otherwise H-covered Si(001)-2×1, reaction NH3(g) → NH2* + H* (dissociative adsorption) at the two atoms of one dimer (bare Ge and bare Ge), 2.36 nm² cell by ωB97M-V//r2SCAN+rVV10 (remark: not checked against measurements) -> adsorption energy before reaction (negative if bound) -1.23 eV, reaction energy (from the separated reactants to the product) -1.34 eV
β-SiC, interstitial Ar atom, in the lowest form on its migration path by DFT (PBEsol) (remark: not checked against measurements) -> relaxation volume (charge 0) 18.3 Å³
CoSi (No. 198), Si-site C by PBEsol + defect scattering theory (remark: not checked against measurements; only the initial slope, as a whole at.% may add far less; may not be converged with the cell's size) -> residual resistivity in the dilute limit 70.8 μΩ cm per at.%
Cu (No. 225), Bi substituting for Cu at an intrinsic stacking fault (ISF) on (111) by r2SCAN meta-GGA (remark: this method missed its lab check) -> change in the fault energy per 1% of sites (estimated for a dilute random solution) -9.7 mJ/m²
Al(CH$_3$)$_3$ on W(110) by optB88-vdW//rev-vdW-DF2 (remark: the same calculation in rev-vdW-DF2 missed its lab check on binding energies; some starts fell apart, so it may be short-lived) -> harmonic free energy of adsorption at 10 Pa (200 °C) -0.31 eV, harmonic free energy of adsorption at 10 Pa (300 °C) -0.01 eV, harmonic free energy of adsorption at 10 Pa (400 °C) 0.29 eV
amorphous SiO$_2$ with 4.1 OH/nm², reaction O-H* + Ru(chd)(CO)3 → O-Ru(CO)3(chd·H)* (Ru(chd)(CO)3 = tricarbonyl(1,3-cyclohexadiene)ruthenium), 1.45 nm² cell, gas at 10 Pa by transition-state theory on ωB97M-V//r2SCAN+rVV10 (remark: r2SCAN+rVV10 missed its lab check on sticking probabilities; an approximate top, which may be no true saddle; one patch of a glass that a learned potential made; the slab has a lower form) -> Arrhenius activation energy of the reaction from the adsorbed state (250 °C) 0.75 eV, log10 of the rate constant of the reaction from the adsorbed state in s⁻¹ (250 °C) 6.2, log10 of the reverse rate constant in s⁻¹ (250 °C) 8.8, log10 of the forward rate per site in s⁻¹, ignoring the reverse reaction (250 °C) -0.5
amorphous 1:3:2 indium-gallium-zinc oxide, Ga atom (neighbours O at 1.80, 1.83 and 1.90 Å; H at 1.72 Å; nearest metal Ga at 3.16 Å; 1.72 Å from the defect) at an O vacancy holding one H (charge +1; as H on metal; the missing O was bonded to 2 Ga and 1 Zn; nearest metals Ga at 1.9 Å, Zn at 1.9 Å, Ga at 2.4 Å, Ga at 3.7 Å and Zn at 3.9 Å) by HSE06 ΔSCF on r2SCAN geometries (remark: not checked against measurements; a learned potential made the glass; without the cell's charged background, about 0.2 eV higher per unit of positive charge) -> core-level Ga 2p binding-energy shift (relative to its element's mean in the defect-free film) 0.18 eV
gas-phase reaction V(NEtMe)4 + NH3 → V(NH2)(NEtMe)3 + HNEtMe by transition-state theory on ωB97M-V//PBE0-D3(BJ) (remark: not checked against measurements; the barrier from the reactants' complex may be much higher) -> log10 of the rate per molecule in s⁻¹ under 100 Pa of the co-reactant (200 °C) -6.9, log10 of the rate per molecule in s⁻¹ under 100 Pa of the co-reactant (300 °C) -5.5, log10 of the rate per molecule in s⁻¹ under 100 Pa of the co-reactant (400 °C) -4.4
reaction W((CH3)3CN)2(N(CH3)2)2* → W((CH3)3CN)(N(CH3)2)2* + (CH3)3CN* on Si-terminated tetragonal WSi2(112) by rev-vdW-DF2 (remark: this method missed its lab check) -> activation barrier from the adsorbed reactant 1.81 eV, energy of the transition state relative to the gas-phase reactant -0.98 eV
nitrogen incorporated in place of oxygen in an amorphous oxide of In, Ga and Zn in the atomic ratio 4:2:3, charge +1, as N bonded to an O, with O bonded to In at 2.11 Å, and N bonded to Ga at 1.87 Å, Zn at 1.95 Å, Zn at 1.98 Å by r2SCAN meta-GGA (remark: a learned potential made the glass) -> O-N bond length 1.487 Å, highest harmonic wavenumber of the defect's atoms, with the host held 860 cm-1, Bader charge of that O -0.87 e, Bader charge of that N -0.92 e
Sb5 cluster adsorbed on monolayer MoS$_2$, unreacted with the surface by r2SCAN+rVV10 (remark: this method missed its lab check) -> energy of the heaped or upright form less the flat-lying form -0.91 eV
CaSi$_2$ (No. 166) by r2SCAN + defect scattering theory (remark: not checked against measurements) -> residual resistivity per at.% of excess Ca (dilute limit, with Si vacancy as the compensating defect, at the 6c Si site whose nearest neighbor is Si at 2.38 Å) 264 μΩ cm, residual resistivity per at.% of excess Si (dilute limit, with Ca vacancy as the compensating defect) 59.5 μΩ cm